Compound  Space group  Case  Method  Remark  Result
Pt₂SnS₄Se₂  P3m1  +1.5% biaxial strain parallel to (0001), zero out-of-plane strain  mBEEF  -  calculated minimum vertical band gap 1.244 eV
CuPdLa₂  P4/mmm  -  PBEsol  -  bulk modulus K 66 GPa
InCuIrTi  F4̄3m  biaxial ε_∥ = -0.8%, (111) plane  r2SCAN  -  mean atomic volume 15.4 Å3/atom
Ni₅Cu₃Ru  I4̄m2  -  r2SCAN  -  mean atomic volume 13.5 Å3/atom
Al₃CuPtRu  Pmm2  -  r2SCAN  -  net magnetic moment μ 0.00 μB/atom
δ′-Ti₂N  -  -  LDA  -  mean density of states in a window of roughly ±0.2 eV centred on E_F 0.437 states/eV per atom
Hf₂GeSi₂  P4/mbm  -  r2SCAN  -  mean atomic volume 17.1 Å3/atom
TiSi₄C₅  R3m  +1% strain applied along the [11̄00] axis  mBJ  doubtful: the run may have ended in a false, metastable or unconverged electronic or spin state  calculated minimum vertical band gap 1.549 eV
RuPd₂CoGe₈  C2  -  r2SCAN  -  ρ_calc 8.184 g/cm3; average distance from each atom to its closest neighbor 2.513 Å; unit-cell edge length a 5.859 Å; cell parameter along the b axis 11.41 Å; c-axis length 5.791 Å; angle between the a and c axes of the conventional cell 90.17 °
Y₃Ga₂N₅  C2/m  -  SevenNet-l3i5 (machine-learned potential)  -  mean atomic volume 13.3 Å3/atom
Mo2Se3Te  Pm  -  r²SCAN+D3(BJ)  -  unit-cell edge length a 6.095 Å; cell parameter along the b axis 3.319 Å; c-axis length 6.623 Å; ρ_calc 6.897 g/cm3; average distance from each atom to its closest neighbor 2.563 Å
Ba2BiSb3O8  Cm  -  rev-vdW-DF2  -  directionally averaged hole effective mass (harmonic mean) 1.421 m_e
Sn₃PdP₄  Pmm2  -  HSE06  -  mean density of states in a window of roughly ±0.4 eV centred on E_F 0.200 states/eV per atom
ZrSnO₃  P4mm  +1% strain applied along the [110] axis  r2SCAN  -  m_e* 0.34 m_e
CdNiF₆  R3̄  +1% strain applied along the [0001] axis  r2SCAN  doubtful  m_e* 3.83 m_e
Al₄GaBP₆  Cm  +1% strain applied along the [010] axis  MACE-MPA-0 (machine-learned potential)  -  elastic strain energy 0.671 meV/atom; uniaxial stress (+ tensile, − compressive) 1.108 GPa